Computed values

With RPBE on rescaled rev-vdW-DF2 geometries, we obtain for Co/Si-terminated CoSi(100) with one Co atom 0.9 Å below the surface replaced by Pt (remark: the same calculation in rev-vdW-DF2 missed its lab check on pure metals; the clean slab may be magnetic) a substitution energy (Pt taken from solid Pt, Co returned to ferromagnetic solid Co) of -0.19 eV. Calculations on Al/Co-terminated CoAl(110) with one Al atom 2.1 Å below the surface replaced by Ta with rev-vdW-DF2 (remark: this method missed its lab check on pure metals) yield a substitution energy (Ta taken from solid Ta, Al returned to solid Al) of 0.25 eV and a segregation energy (from the like site 4.1 Å deep, negative if this site is favored) of -0.40 eV. With r2SCAN meta-GGA, we obtain for amorphous Ru37Ta37N26 with one Ta atom replaced by Mo (avg. over sites) (remark: not checked against measurements; a learned potential made the glass; only 2 sites gave a value) a substitution energy (against bulk Mo and bulk Ta) of 1.26 eV. With rev-vdW-DF2, we obtain for a single Al-for-Pt substitution 4.0 Å under the terminating Si plane of PtSi(011) (indexed with b < a < c) (remark: this method missed its lab check on pure metals) a substitution energy (Al taken from solid Al, Pt returned to solid Pt) of 1.78 eV. With rev-vdW-DF2, we obtain for Ta in place of one Ir atom 1.8 Å below the Ir(100) surface (remark: this method missed its lab check on pure metals; the real surface reconstructs, unlike this one) a substitution energy (Ta taken from solid Ta, Ir returned to solid Ir) of -2.43 eV and a segregation energy (from the like site 3.8 Å deep, negative if this site is favored) of -0.51 eV. Calculations on substitutional O at a site 1.2 Å below the Cu(110) surface (oxygen relaxes away from the ideal site) with r2SCAN+rVV10 on rescaled rev-vdW-DF2 geometries (remark: the same calculation in rev-vdW-DF2 missed its lab check on pure metals; metastable, as a structure with a displaced host atom lies lower) yield a substitution energy (O taken from gaseous H2O minus H2, Cu returned to solid Cu) of 0.91 eV and a segregation energy (from the like site 3.7 Å deep, negative if this site is favored) of -1.69 eV. Calculations on substitutional B at a site 2.3 Å below the Pt(111) surface (boron relaxes away from the ideal site) with RPBE on rescaled rev-vdW-DF2 geometries (remark: the same calculation in rev-vdW-DF2 missed its lab check on pure metals) yield a substitution energy (B taken from gaseous BH3 minus 3/2 H2, Pt returned to solid Pt) of -1.55 eV and a segregation energy (from the like site 4.6 Å deep, negative if this site is favored) of -0.56 eV. Calculations on Br in place of one Pd atom 3.9 Å below the Pd(100) surface with rev-vdW-DF2 (remark: this method missed its lab check on pure metals) yield a substitution energy (Br taken from gaseous HBr minus ½ H2, Pd returned to solid Pd) of 1.32 eV. With RPBE on rescaled rev-vdW-DF2 geometries, we obtain for W substituting for one Ru atom at a depth of 2.1 Å in Al/Ru-terminated RuAl(110) (remark: the same calculation in rev-vdW-DF2 missed its lab check on pure metals) a substitution energy (W taken from solid W, Ru returned to solid Ru) of 0.40 eV and a segregation energy (from the like site 4.2 Å deep, negative if this site is favored) of -0.86 eV. Calculations on Cu in place of one W atom 5.1 Å below the Si-terminated tetragonal WSi2(112) surface with r2SCAN+rVV10 on rescaled rev-vdW-DF2 geometries (remark: the same calculation in rev-vdW-DF2 missed its lab check on pure metals) yield a substitution energy (Cu taken from solid Cu, W returned to solid W) of 2.62 eV. With r2SCAN+rVV10 on rescaled rev-vdW-DF2 geometries, we obtain for one Ni-for-Si substitution 6.1 Å deep in CoSi2(111) with Si termination (remark: the same calculation in rev-vdW-DF2 missed its lab check on pure metals; the thin clean slab is slightly more stable with its upper planes slid) a substitution energy (Ni taken from ferromagnetic solid Ni, Si returned to solid Si) of 0.90 eV. With RPBE on rescaled rev-vdW-DF2 geometries, we obtain for a substitutional Ta atom in the topmost atomic layer of the stepped Ru(10-15) surface (remark: the same calculation in rev-vdW-DF2 missed its lab check on pure metals) a substitution energy (Ta taken from solid Ta, Ru returned to solid Ru) of -0.83 eV and a segregation energy (from the like site 3.9 Å deep, negative if this site is favored) of 0.05 eV. With r2SCAN+rVV10 on rescaled rev-vdW-DF2 geometries, we obtain for I substituting for one Al atom in the top layer of Al/Ir-terminated IrAl(110) (iodine relaxes away from the ideal site) (remark: the same calculation in rev-vdW-DF2 missed its lab check on pure metals) a substitution energy (I taken from gaseous HI minus ½ H2, Al returned to solid Al) of 1.17 eV and a segregation energy (from the like site 4.4 Å deep, negative if this site is favored) of -7.07 eV. Calculations on substitutional P at a site 3.1 Å below the W(100) surface with RPBE on rescaled rev-vdW-DF2 geometries (remark: the same calculation in rev-vdW-DF2 missed its lab check on pure metals) yield a substitution energy (P taken from gaseous PH3 minus 3/2 H2, W returned to solid W) of 1.37 eV and a segregation energy (from the like site 4.6 Å deep, negative if this site is favored) of -0.60 eV. Calculations on a single C-for-Zr substitution 4.6 Å under the terminating Si plane of ZrSi2(021) (axes c < a < b, C relaxes off the site) with rev-vdW-DF2 (remark: this method missed its lab check on pure metals) yield a substitution energy (C taken from gaseous CH4 minus 2 H2, Zr returned to solid Zr) of 6.39 eV. With rev-vdW-DF2, we obtain for a single O-for-Nb substitution 3.3 Å under the terminating Si plane of NbSi2(10-12) (oxygen relaxes away from the ideal site) (remark: this method missed its lab check on pure metals) a substitution energy (O taken from gaseous H2O minus H2, Nb returned to solid Nb) of 3.58 eV and a segregation energy (from the like site 4.1 Å deep, negative if this site is favored) of -0.43 eV. Calculations on Ga in place of one Si atom 4.5 Å below the Si-terminated hexagonal MoSi2(10-11) surface with RPBE on rescaled rev-vdW-DF2 geometries (remark: the same calculation in rev-vdW-DF2 missed its lab check on pure metals) yield a substitution energy (Ga taken from gaseous GaH3 minus 3/2 H2, Si returned to solid Si) of -0.58 eV. Calculations on Ni/Si-terminated NiSi(111) with one Ni atom 4.0 Å below the surface replaced by H (axes b < a < c, H sits at the side of the vacancy, whose formation is included) with rev-vdW-DF2 (remark: this method missed its lab check on pure metals) yield a substitution energy (H taken from gaseous ½ H2, Ni returned to ferromagnetic solid Ni) of 2.38 eV. With BEEF-vdW on rescaled rev-vdW-DF2 geometries, we obtain for W-substituted C54-TiSi2(111) (Si-terminated, one Si → W, site depth 0.6 Å) (indexed with a < b < c) (remark: the same calculation in rev-vdW-DF2 missed its lab check on pure metals; the clean surface is partly reconstructed) a substitution energy (W taken from solid W, Si returned to solid Si) of 2.71 eV and a segregation energy (from the like site 4.4 Å deep, negative if this site is favored) of 0.75 eV. Calculations on Mo in place of one Si atom 2.1 Å below the Ru/Si-terminated CsCl-type RuSi(110) surface with BEEF-vdW on rescaled rev-vdW-DF2 geometries (remark: the same calculation in rev-vdW-DF2 missed its lab check on pure metals) yield a substitution energy (Mo taken from solid Mo, Si returned to solid Si) of 1.62 eV and a segregation energy (from the like site 4.2 Å deep, negative if this site is favored) of -0.57 eV. With r2SCAN+rVV10 on rescaled rev-vdW-DF2 geometries, we obtain for Sb_Si in Mo3Si(110) (Si-terminated, top-plane site) (remark: the same calculation in rev-vdW-DF2 missed its lab check on pure metals) a substitution energy (Sb taken from gaseous SbH3 minus 3/2 H2, Si returned to solid Si) of -1.92 eV and a segregation energy (from the like site 3.2 Å deep, negative if this site is favored) of -2.41 eV. Calculations on P in place of one Ni atom 2.1 Å below the Al/Ni-terminated NiAl(110) surface with BEEF-vdW on rescaled rev-vdW-DF2 geometries (remark: the same calculation in rev-vdW-DF2 missed its lab check on pure metals) yield a substitution energy (P taken from gaseous PH3 minus 3/2 H2, Ni returned to ferromagnetic solid Ni) of 1.51 eV and a segregation energy (from the like site 4.2 Å deep, negative if this site is favored) of -0.56 eV. With RPBE on rescaled rev-vdW-DF2 geometries, we obtain for Sn in place of one Rh atom in the top plane of the Rh(100) surface (remark: the same calculation in rev-vdW-DF2 missed its lab check on pure metals) a substitution energy (Sn taken from solid α-Sn, Rh returned to solid Rh) of -1.87 eV and a segregation energy (from the like site 3.7 Å deep, negative if this site is favored) of -1.42 eV. Calculations on one H-for-Si substitution 1.4 Å deep in NiSi2(111) with Si termination (H sits at the side of the vacancy, whose formation is included) with BEEF-vdW on rescaled rev-vdW-DF2 geometries (remark: the same calculation in rev-vdW-DF2 missed its lab check on pure metals) yield a substitution energy (H taken from gaseous ½ H2, Si returned to solid Si) of 1.57 eV and a segregation energy (from the like site 4.6 Å deep, negative if this site is favored) of 0.40 eV. Calculations on phosphorus substituting for a single nickel atom 3.8 Å beneath the nickel-terminated (100) surface of delta-Ni2Si (shortest axis b, longest axis c, phosphorus relaxes out of the lattice site) with rev-vdW-DF2 (remark: this method missed its lab check on pure metals; the clean slab may be magnetic) yield a substitution energy (P taken from gaseous PH3 minus 3/2 H2, Ni returned to ferromagnetic solid Ni) of 0.53 eV. With r2SCAN+rVV10 on rescaled rev-vdW-DF2 geometries, we obtain for substitutional Hf at a site 4.4 Å below the Mo(110) surface (remark: the same calculation in rev-vdW-DF2 missed its lab check on pure metals) a substitution energy (Hf taken from solid Hf, Mo returned to solid Mo) of -0.52 eV. With BEEF-vdW on rescaled rev-vdW-DF2 geometries, we obtain for W substituting for one Sc atom at a depth of 4.9 Å in Al/Sc-terminated Al3Sc(111) (remark: the same calculation in rev-vdW-DF2 missed its lab check on pure metals) a substitution energy (W taken from solid W, Sc returned to solid Sc) of 1.91 eV. Calculations on amorphous Ru50Ti50 with one Ru atom replaced by Rh (avg. over sites) with RPBE on r2SCAN geometries (remark: not checked against measurements; a learned potential made the glass) yield a substitution energy (against bulk Rh and bulk Ru) of -0.47 eV. Calculations on Al in place of one Cu atom 1.0 Å below the Al-terminated θ-CuAl2(001) surface with RPBE on rescaled rev-vdW-DF2 geometries (remark: the same calculation in rev-vdW-DF2 missed its lab check on pure metals; run without spin, though it may be magnetic) yield a substitution energy (Al taken from solid Al, Cu returned to solid Cu) of 0.66 eV and a segregation energy (from the like site 3.5 Å deep, negative if this site is favored) of -0.17 eV. Calculations on one Hf-for-Si substitution 4.5 Å deep in IrSi(011) with Si termination (indexed with b < a < c) with RPBE on rescaled rev-vdW-DF2 geometries (remark: the same calculation in rev-vdW-DF2 missed its lab check on pure metals; a whole plane shifted sideways, so it may depend on the slab's size) yield a substitution energy (Hf taken from solid Hf, Si returned to solid Si) of 0.33 eV.